DFT results

r2SCAN run on Co2NiCuAl4 in Amm2, #38 finished: near-Fermi-level density of states (DOS, window half-width ≈ 0.4 eV) = 0.461 states/eV per atom